DFT results

Calculations on In-site Ga in free-standing InSe single layer with HSE06 hybrid DFT (remark: a lower bound, as the guest's own compounds aren't counted; not checked against measurements) yield a formation energy of the neutral defect (In-rich, Ga from solid Ga) of -0.04 eV and a formation energy of the neutral defect (Se-rich, Ga from solid Ga) of -1.33 eV.
Calculations on an isolated pair of neutral Si and Pb atoms (lowest electronic state found, relative to the separate atoms) with scalar-relativistic LDA (remark: not checked against measurements) yield an interatomic potential energy U(r) at r = 0.6 Å of 948.9 eV, an interatomic potential energy U(r) at r = 0.7 Å of 571.9 eV, an interatomic potential energy U(r) at r = 0.8 Å of 350.4 eV and an interatomic potential energy U(r) at r = 0.9 Å of 215.8 eV.
With ωB97M-V//ωB97X-D3(BJ), we obtain for the gas-phase dissociation Ru(Me-amd)(CO)⁺ → Ru(Me-amd)⁺ + CO (Me-amd: N,N'-dimethylacetamidinato) (remark: not checked against measurements; far from the other functionals) a D(0 K) of 1.65 eV.
Calculations on wurtzite AlN doped with 8.33% Y on the cation sites (no applied stress, one SQS realization with cell contents Al44Y4N48) with r2SCAN meta-GGA (remark: the same calculation in r2SCAN+rVV10 missed its lab check) yield a high-frequency relative permittivity ε_∞ perpendicular to c of 4.44 and an extraordinary component of the high-frequency dielectric tensor, E ∥ c of 4.61.
Calculations on the reaction O-H* + RuCp2 → O-Ru(C5H5)* + CpH (RuCp2 = bis(cyclopentadienyl)ruthenium) on TiN(111) capped by 1 ML O in the next-layer N positions, with one in three O bearing H (supercell area 0.93 nm², p_gas = 10 Pa) with transition-state theory on rev-vdW-DF2//r²SCAN+rVV10 (remark: this method missed its lab check on sticking probabilities; the path was followed in a higher electronic state) yield an activation energy for reaction out of the adsorbed state from the Arrhenius equation at 250 °C of 2.30 eV, a log10 of the forward rate constant from the adsorbed state (s⁻¹) at 250 °C of -9.1, a base-10 logarithm of the reverse rate coefficient in s⁻¹ at 250 °C of 9.5 and a log10 of the reactive uptake coefficient at 250 °C of -18.9.
With r2SCAN meta-GGA, we obtain for (Ca, Sn)-codoped w-GaN with Ca on 25% and Sn on 25% of cation sites (no applied stress, one SQS realization with cell contents Ga24Ca12Sn12N48) (remark: not checked against measurements; the gap is narrow, which makes responses unsure) an electromechanical coupling factor kt² of 5.5 %.
With HSE06-D3(BJ)//r²SCAN+rVV10, we obtain for the reaction H* + H* → H2(g) (recombinative desorption) at the two atoms of one dimer (Si-H and Si-H) on otherwise clean (001) surface of Si0.5Ge0.5, 2×1 reconstructed (2.46 nm² surface cell) (remark: r2SCAN+rVV10 missed its lab check on barriers; one random arrangement of the alloy) an E_act of 2.42 eV and a reverse reaction barrier relative to the adsorbed product state of 0.55 eV.
With r²SCAN + Boltzmann transport with a constant relaxation time, we obtain for NaPd3O4 [Pm-3n] (r2SCAN structure) (remark: this method missed its lab check on Hall coefficients for a constant mean free path) an ordinary Hall coefficient R_0 in the weak-field limit at 295 K (negative for electron-like carriers) of 2.09 ×10⁻¹⁰ m³/C.